First-principles data

r²SCAN run on W2Mo3S9Se (Cm) (remark: doubtful) finished: CBM effective mass = 0.67 mₑ
LDA run on PbGeSn2Se3Te (Amm2) finished: CBM effective mass = 0.22 mₑ
GGA-PBEsol run on Li2CdGeS4 (Fmm2) (remark: doubtful: it relaxed to a cell whose proportions differ from the given one's by over 8%) finished: CBM effective mass = 0.25 mₑ
BEEF-vdW run on half-Heusler TiRhSb finished: CBM effective mass = 0.65 mₑ
HSE run on Pt2SSe2Te (P21) finished: CBM effective mass = 0.57 mₑ
r²SCAN run on Cd5Se2STe2 (Imm2) finished: CBM effective mass = 0.09 mₑ
HSEsol run on InSiTeS2, freestanding sheet finished: CBM effective mass = 0.50 mₑ
r²SCAN+D3(BJ) run on PtOF2 (Pca21), freestanding sheet, 1 layer finished: CBM effective mass = 1.93 mₑ
GGA-PBEsol run on Mg2AlGa3O8 (Cm) finished: CBM effective mass = 0.28 mₑ
r²SCAN run on Ba3BiAsS8 (P3m1) finished: CBM effective mass = 0.27 mₑ
GGA-PBEsol run on CsRbSrSe2O8 (R3m) finished: CBM effective mass = 0.50 mₑ
OFR2 run on MgBeCd2Te4 (Cm) finished: CBM effective mass = 0.13 mₑ